{"formula": "Fe4PtPd", "sg": "P2/m", "xc": "PBEsol", "a-axis lattice constant [Å]": 3.695, "b [Å]": 3.699, "c [Å]": 5.884, "density [g cm⁻³]": 11.41, "average nearest-neighbor distance ⟨dNN⟩ [Å]": 2.585, "Pd–neighbour distance averaged over the 12 closest atoms [Å]": 2.638}
{"formula": "Y2Ir3GaSi4", "sg": "P-4m2", "xc": "PBEsol", "DOS within ~0.4 eV of EF [states/eV per atom]": 0.477}
{"formula": "LaY2In", "sg": "I-4m2", "case": "neutral In vacancy, 36-atom cell, from the pure elements", "xc": "PBEsol", "E_form [eV]": 3.09}
{"formula": "Mg3V2O8 (magnesium orthovanadate)", "sg": "Cmce", "case": "substitutional ruthenium impurity at the vanadium site (Ru_{V}), 1 in 4", "xc": "revTPSS", "total magnetization of the cell [μ_B]": 1, "maximum local spin moment [μ_B]": 0.591}